Simulation summary

crystal; space group; case; theory; remark; result
monoclinic HfO2; P21/c; vacancy of O, on the O site with 4 Hf neighbours at a mean 2.20 Å, net spin 1 μB at charge -1 and 2 μB at charge -2; HISS; "the spin is unsure; from an extrapolated curve; such values missed their lab check"; "relaxation energy (charge -2, from the geometry of charge -1) 0.69 eV; Huang Rhys factor (charge -2, from the geometry of charge -1) 18"
alpha-quartz silicon dioxide; -; iridium replacing silicon, net spin moment: 0 μB for charge +1, 1 μB for charge 0, metastable defect configuration for charge 0; HSE06; such values missed their lab check; "relaxation energy (charge +1, from the geometry of charge 0) 1.25 eV; Huang Rhys factor (charge +1, from the geometry of charge 0) 46; effective phonon energy (charge +1, along the +1/0 configuration coordinate) 21 meV; relaxation energy (charge 0, from the geometry of charge +1) 1.50 eV; Huang Rhys factor (charge 0, from the geometry of charge +1) 46; effective phonon energy (charge 0, along the +1/0 configuration coordinate) 27 meV"
wurtzite GaN; P63mc; Cr on Ga's site, net spin 2 μB at charge +1 and 3 μB at charge 0; r²SCAN; such values missed their lab check; "relaxation energy (charge +1, from the geometry of charge 0) 0.66 eV; Huang Rhys factor (charge +1, from the geometry of charge 0) 11; effective phonon energy (charge +1, along the +1/0 configuration coordinate) 53 meV; relaxation energy (charge 0, from the geometry of charge +1) 0.64 eV; Huang Rhys factor (charge 0, from the geometry of charge +1) 11; effective phonon energy (charge 0, along the +1/0 configuration coordinate) 50 meV"
bixbyite indium sesquioxide; -; bismuth replacing indium, on In bonded to 6 O at 2.19 Å on average, magnetization 0 μB per cell at charge +2 and 1 μB per cell at charge +1, not the lowest-energy form at charge +2; HSE06; "from an extrapolated curve; such values missed their lab check"; "relaxation energy (charge +1, from the geometry of charge +2) 0.88 eV; Huang Rhys factor (charge +1, from the geometry of charge +2) 17"
germanium-I; -; substitutional cobalt dopant, total magnetic moment 1 μB for q = 0 and 2 μB for q = -1; r²SCAN; "may be a broken-symmetry spin state; depends on the cell's size; such values missed their lab check"; "relaxation energy (charge 0, from the geometry of charge -1) 0.02 eV; Huang Rhys factor (charge 0, from the geometry of charge -1) 2.7; effective phonon energy (charge 0, along the 0/-1 configuration coordinate) 9 meV; relaxation energy (charge -1, from the geometry of charge 0) 0.03 eV; Huang Rhys factor (charge -1, from the geometry of charge 0) 2.5; effective phonon energy (charge -1, along the 0/-1 configuration coordinate) 11 meV"
monoclinic gallia; -; tellurium replacing oxygen, O site with 3 Ga ligands, mean bond length 1.91 Å, net spin moment 1 μB when the charge is +3 and 0 μB when it is +2; DD-r²SCAN; "one charge is never the lowest (negative U); such values missed their lab check"; "relaxation energy (charge +3, from the geometry of charge +2) 1.14 eV; Huang Rhys factor (charge +3, from the geometry of charge +2) 45; effective phonon energy (charge +3, along the +3/+2 configuration coordinate) 20 meV; relaxation energy (charge +2, from the geometry of charge +3) 1.21 eV; Huang Rhys factor (charge +2, from the geometry of charge +3) 48; effective phonon energy (charge +2, along the +3/+2 configuration coordinate) 21 meV"
β-trisilicon tetranitride; P6_3/m, #176; arsenic replacing nitrogen, N site with 3 Si ligands, mean bond length 1.74 Å, net spin moment 0 μB when the charge is -2 and 1 μB when it is -3; HISS; "it has rearranged away from the named sites; one charge is never the lowest (negative U); such values missed their lab check"; "relaxation energy (charge -2, from the geometry of charge -3) 1.21 eV; Huang Rhys factor (charge -2, from the geometry of charge -3) 41; effective phonon energy (charge -2, along the -2/-3 configuration coordinate) 26 meV; relaxation energy (charge -3, from the geometry of charge -2) 1.21 eV; Huang Rhys factor (charge -3, from the geometry of charge -2) 38; effective phonon energy (charge -3, along the -2/-3 configuration coordinate) 28 meV"
alpha-aluminium oxide; R-3c, #167; rhodium replacing aluminum, total magnetic moment 2 μB for q = +2 and 1 μB for q = +1; DD-r²SCAN; such values missed their lab check; "relaxation energy (charge +2, from the geometry of charge +1) 0.99 eV; Huang Rhys factor (charge +2, from the geometry of charge +1) 13; effective phonon energy (charge +2, along the +2/+1 configuration coordinate) 67 meV; relaxation energy (charge +1, from the geometry of charge +2) 1.07 eV; Huang Rhys factor (charge +1, from the geometry of charge +2) 14; effective phonon energy (charge +1, along the +2/+1 configuration coordinate) 67 meV"
4H-carborundum; P6_3mc, #186; copper replacing silicon, at the h site of Si, total magnetic moment 3 μ_B for q = 0 and 2 μ_B for q = -1; DD-r²SCAN; such values missed their lab check; "relaxation energy (charge 0, from the geometry of charge -1) 0.27 eV; Huang Rhys factor (charge 0, from the geometry of charge -1) 4.5; effective phonon energy (charge 0, along the 0/-1 configuration coordinate) 49 meV; relaxation energy (charge -1, from the geometry of charge 0) 0.28 eV; Huang Rhys factor (charge -1, from the geometry of charge 0) 4.4; effective phonon energy (charge -1, along the 0/-1 configuration coordinate) 51 meV"
ZB gallium(III) arsenide; -; vanadium replacing gallium, total magnetic moment 2 μB for q = 0 and 3 μB for q = -1; DD-r²SCAN; such values missed their lab check; "relaxation energy (charge 0, from the geometry of charge -1) 0.17 eV; Huang Rhys factor (charge 0, from the geometry of charge -1) 12; effective phonon energy (charge 0, along the 0/-1 configuration coordinate) 14 meV; relaxation energy (charge -1, from the geometry of charge 0) 0.16 eV; Huang Rhys factor (charge -1, from the geometry of charge 0) 11; effective phonon energy (charge -1, along the 0/-1 configuration coordinate) 13 meV"
diamond cubic elemental silicon; -; substitutional gallium dopant paired with a carbon interstitial, net spin moment: 1 μB for charge 0, 0 μB for charge -1, metastable defect configuration for charge 0; HISS; such values missed their lab check; "relaxation energy (charge 0, from the geometry of charge -1) 0.14 eV; Huang Rhys factor (charge 0, from the geometry of charge -1) 4.7; effective phonon energy (charge 0, along the 0/-1 configuration coordinate) 29 meV; relaxation energy (charge -1, from the geometry of charge 0) 0.14 eV; Huang Rhys factor (charge -1, from the geometry of charge 0) 4.7; effective phonon energy (charge -1, along the 0/-1 configuration coordinate) 29 meV"
monoclinic indium gallium zinc oxide; P2/m, #10; antisite zinc on the indium sublattice, ordered cation arrangement, at the In site with 6 O nearest neighbours, mean distance 2.19 Å, net magnetization 2 μB in charge state +1 and 1 μB in charge state 0; DD-r²SCAN; "from an extrapolated curve; such values missed their lab check"; "relaxation energy (charge +1, from the geometry of charge 0) 0.84 eV; Huang Rhys factor (charge +1, from the geometry of charge 0) 36"